First-principles data

crystal & system & functional & remark & result \\
\hline
elementary step *MoO$_{2}$Cl → *MoOCl + *O on tetragonal-phase MoSi$_{2}$(110) with mixed Mo/Si termination & - & harmonic transition-state theory on RPBE//rev-vdW-DF2 & - & log10 of the forward rate constant in s⁻¹ (200 °C) 8.2; log10 of the forward rate constant in s⁻¹ (300 °C) 8.9; log10 of the forward rate constant in s⁻¹ (400 °C) 9.4; log10 of the backward rate constant in s⁻¹ (300 °C, per site at unit coverages) 6.8 \\
cyclo[C(CH$_{2}$CH$_{3}$)(SiI)CHCHCHCH]* → EtCp* + SiI* on Si-terminated CoSi$_{2}$(111) & - & harmonic transition-state theory on r2SCAN+rVV10//rev-vdW-DF2 & the same calculation in rev-vdW-DF2 missed its lab check on barriers & log10 of the forward rate constant in s⁻¹ (200 °C) 3.5; log10 of the forward rate constant in s⁻¹ (300 °C) 5.5; log10 of the forward rate constant in s⁻¹ (400 °C) 6.8; log10 of the backward rate constant in s⁻¹ (300 °C, per site at unit coverages) 0.0 \\
elementary step SiClOCH$_{3}$* + * → SiOCH$_{3}$* + Cl* on TaSi$_{2}$(10$\bar{1}$2) with Si termination & - & harmonic transition-state theory on RPBE//rev-vdW-DF2 & - & log10 of the forward rate constant in s⁻¹ (200 °C) 12.0; log10 of the forward rate constant in s⁻¹ (300 °C) 12.2; log10 of the forward rate constant in s⁻¹ (400 °C) 12.4; log10 of the backward rate constant in s⁻¹ (300 °C, per site at unit coverages) 7.2 \\
SiC(ads) → C(ads) + Si(ads) on IrAl(110) with Al/Ir termination & - & harmonic transition-state theory on optB88-vdW//rev-vdW-DF2 & the same calculation in rev-vdW-DF2 missed its lab check on barriers & log10 of the forward rate constant in s⁻¹ (200 °C) 7.2; log10 of the forward rate constant in s⁻¹ (300 °C) 8.2; log10 of the forward rate constant in s⁻¹ (400 °C) 8.9; log10 of the backward rate constant in s⁻¹ (300 °C, per site at unit coverages) 6.5 \\
*HCOOH + *F → *HCOO + *HF on Mo(321) & - & harmonic transition-state theory on RPBE//rev-vdW-DF2 & - & log10 of the forward rate constant in s⁻¹ (200 °C, per site at unit coverages) 2.3; log10 of the forward rate constant in s⁻¹ (300 °C, per site at unit coverages) 4.0; log10 of the forward rate constant in s⁻¹ (400 °C, per site at unit coverages) 5.3; log10 of the backward rate constant in s⁻¹ (300 °C, per site at unit coverages) 7.8 \\
carbon-depositing step CH$_{3}$N(C)CH$_{3}$* → N(CH$_{3}$)$_{2}$* + C* on mixed aluminum/rhodium-terminated RhAl(110) & - & harmonic transition-state theory on RPBE//rev-vdW-DF2 & - & log10 of the forward rate constant in s⁻¹ (200 °C) -7.8; log10 of the forward rate constant in s⁻¹ (300 °C) -4.3; log10 of the forward rate constant in s⁻¹ (400 °C) -1.8; log10 of the backward rate constant in s⁻¹ (300 °C, per site at unit coverages) 13.1 \\
the reaction SiN(CH3)2* → N(CH3)2* + Si* on W(110) & - & harmonic transition-state theory on rev-vdW-DF2 & this method missed its lab check on barriers & log10 of the forward rate constant in s⁻¹ (200 °C) 7.6; log10 of the forward rate constant in s⁻¹ (300 °C) 8.3; log10 of the forward rate constant in s⁻¹ (400 °C) 8.9; log10 of the backward rate constant in s⁻¹ (300 °C, per site at unit coverages) 6.2 \\
reaction Sc(Me-amd)Cp2* → Sc(CH3NC(CH3)NCH2)Cp2* + H* on Al/Sc-terminated Al3Sc(111) & Me-amd: N,N'-dimethylacetamidinate & harmonic transition-state theory on r2SCAN+rVV10//rev-vdW-DF2 & the same calculation in rev-vdW-DF2 missed its lab check on barriers & log10 of the forward rate constant in s⁻¹ (200 °C) 0.5; log10 of the forward rate constant in s⁻¹ (300 °C) 2.7; log10 of the forward rate constant in s⁻¹ (400 °C) 4.2; log10 of the backward rate constant in s⁻¹ (300 °C, per site at unit coverages) 0.8; log10 of the reaction probability per collision from the gas (300 °C) -5.8 \\
the reaction Ru(CH2CHCHCH2)(PhEt)* → Ru(cyclo[C(CHCH3)CHCHCHCHCH])(CH2CHCHCH2)* + H* on Ru(0001) precovered with 3.8 NH per nm² & 1.59 nm² cell, PhEt: ethylbenzene & harmonic transition-state theory on rev-vdW-DF2 & this method missed its lab check on clean surfaces' barriers; may be too fast, as any rise to the separated fragments isn't counted & log10 of the forward rate constant in s⁻¹ (200 °C) 13.0; log10 of the forward rate constant in s⁻¹ (300 °C) 13.0; log10 of the forward rate constant in s⁻¹ (400 °C) 13.0; log10 of the reaction probability per collision from the gas (300 °C, if the layer doesn't block it) 0.0 \\
SiI* dissociation to I* and Si* on the Si-terminated (112) surface of tetragonal WSi$_{2}$ & - & harmonic transition-state theory on r2SCAN+rVV10//rev-vdW-DF2 & the same calculation in rev-vdW-DF2 missed its lab check on barriers & log10 of the forward rate constant in s⁻¹ (200 °C) 11.6; log10 of the forward rate constant in s⁻¹ (300 °C) 11.7; log10 of the forward rate constant in s⁻¹ (400 °C) 11.8; log10 of the backward rate constant in s⁻¹ (300 °C, per site at unit coverages) 6.8 \\
reaction RuF5* + Si* → RuF4* + SiF* on Ru/Si-terminated CsCl-type RuSi(110) & - & harmonic transition-state theory on optB88-vdW//rev-vdW-DF2 & the same calculation in rev-vdW-DF2 missed its lab check on barriers; the barrier may be too low, as DFT didn't follow the whole path & log10 of the forward rate constant in s⁻¹ (200 °C, per site at unit coverages) 0.2; log10 of the forward rate constant in s⁻¹ (300 °C, per site at unit coverages) 1.9; log10 of the forward rate constant in s⁻¹ (400 °C, per site at unit coverages) 3.0; log10 of the backward rate constant in s⁻¹ (300 °C, per site at unit coverages) -9.3 \\
decomposition SiHCl* → SiCl* + H* over Si-terminated IrSi(011), indexed with b < a < c & - & harmonic transition-state theory on optB88-vdW//rev-vdW-DF2 & the same calculation in rev-vdW-DF2 missed its lab check on barriers; the saddle has no imaginary mode on a rigid slab & log10 of the forward rate constant in s⁻¹ (200 °C) 9.4; log10 of the forward rate constant in s⁻¹ (300 °C) 10.0; log10 of the forward rate constant in s⁻¹ (400 °C) 10.4; log10 of the backward rate constant in s⁻¹ (300 °C, per site at unit coverages) 11.0 \\
*CH$_{2}$CC(O)CHCCC + *O → *CHCC(O)CHCCC + *OH on Ir(211) & - & harmonic transition-state theory on rev-vdW-DF2 & this method missed its lab check on barriers; a much lower path may exist & log10 of the forward rate constant in s⁻¹ (200 °C, per site at unit coverages) -9.1; log10 of the forward rate constant in s⁻¹ (300 °C, per site at unit coverages) -5.3; log10 of the forward rate constant in s⁻¹ (400 °C, per site at unit coverages) -2.7; log10 of the backward rate constant in s⁻¹ (300 °C, per site at unit coverages) -4.8 \\
SiCl$_{3}$F* dissociation into SiCl$_{2}$F* and Cl* on the Si-terminated C49-TiSi$_{2}$(021) surface (a < c < b) & - & harmonic transition-state theory on RPBE//rev-vdW-DF2 & the saddle is mainly another motion than the bond's breaking; the reactant is unbound in this method, so this means little & log10 of the forward rate constant in s⁻¹ (200 °C) 2.9; log10 of the forward rate constant in s⁻¹ (300 °C) 4.5; log10 of the forward rate constant in s⁻¹ (400 °C) 5.7 \\
*CHCHCHCO + *O → *CCHCHCO + *OH on Rh(111) & - & harmonic transition-state theory on r2SCAN+rVV10//rev-vdW-DF2 & the same calculation in rev-vdW-DF2 missed its lab check on barriers; the slab's lower magnetic state isn't used & log10 of the forward rate constant in s⁻¹ (200 °C, per site at unit coverages) 0.0; log10 of the forward rate constant in s⁻¹ (300 °C, per site at unit coverages) 2.4; log10 of the forward rate constant in s⁻¹ (400 °C, per site at unit coverages) 4.0; log10 of the backward rate constant in s⁻¹ (300 °C, per site at unit coverages) 1.4 \\
*CHCO + *O → *CCO + *OH on Cu(111) & - & harmonic transition-state theory on rev-vdW-DF2 & this method missed its lab check on barriers & log10 of the forward rate constant in s⁻¹ (200 °C, per site at unit coverages) 8.5; log10 of the forward rate constant in s⁻¹ (300 °C, per site at unit coverages) 9.3; log10 of the forward rate constant in s⁻¹ (400 °C, per site at unit coverages) 9.8; log10 of the backward rate constant in s⁻¹ (300 °C, per site at unit coverages) 4.3 \\